First-principles data

At the DFT (r2SCAN) level, Zr2RhIr (Cmcm) shows an absorption of a small sphere in water (400 to 700 nm) of 13 μm²/μm³ and an absorption of a small sphere in water (700 to 1350 nm) of 4.4 μm²/μm³.
According to DFT (r2SCAN), Sr2NiAu (Amm2) has an absorption of a small sphere in water (400 to 700 nm) of 24 μm²/μm³ and an absorption of a small sphere in water (700 to 1350 nm) of 8.0 μm²/μm³.
According to DFT (r2SCAN), Mo2CoPt (Pmmm) has an absorption of a small sphere in water (400 to 700 nm) of 8.5 μm²/μm³ and an absorption of a small sphere in water (700 to 1350 nm) of 2.8 μm²/μm³.
At the DFT (r2SCAN) level, RbGa7 (R-3m) shows an absorption of a small sphere in water (400 to 700 nm) of 7.7 μm²/μm³ and an absorption of a small sphere in water (700 to 1350 nm) of 2.1 μm²/μm³.
At the DFT (r2SCAN) level, Sr2PtZn2 (C2/m) shows an absorption of a small sphere in water (400 to 700 nm) of 27 μm²/μm³ and an absorption of a small sphere in water (700 to 1350 nm) of 7.3 μm²/μm³.
According to DFT (r2SCAN), Ca4Cu3Si (Pmm2) has an absorption of a small sphere in water (400 to 700 nm) of 31 μm²/μm³ and an absorption of a small sphere in water (700 to 1350 nm) of 7.9 μm²/μm³.
At the DFT (r2SCAN) level, BaY4Zn5 (P4/mmm) shows an absorption of a small sphere in water (400 to 700 nm) of 18 μm²/μm³ and an absorption of a small sphere in water (700 to 1350 nm) of 7.3 μm²/μm³.
According to r2SCAN+rVV10, NbNiTeSe (Pmna) has an absorption of a small sphere in water (400 to 700 nm) of 11 μm²/μm³ and an absorption of a small sphere in water (700 to 1350 nm) of 5.0 μm²/μm³.